DFT results

At the r2SCAN level, tetragonal (P42/nmc) ZrO$_{2}$ with uncompensated O vacancies on 3.12% of the O sites (coherent with the polar phase's (001) plane at -2% biaxial strain, in its own energetically preferred orientation, Zr$_{32}$O$_{62}$ simulation cell) (remark: not checked against measurements) shows a b$_{pc}$ (a$_{pc}$ ≤ b$_{pc}$ ≤ c$_{pc}$) of 5.126 Å.